Computed values

Within r2SCAN+rVV10, the H-terminated Ge(111) surface, one H atop each top Ge atom, after Br substitution of 7.2 H nm⁻² (1.25 nm² cell) (remark: from a provisional projection) is found to have an ICOHP(Br-Ge), mean for added Br bonded to 1 Ge of -5.86 eV and a mean ICOBI per Br–Ge bond, added Br with 1 Ge neighbours of 0.94.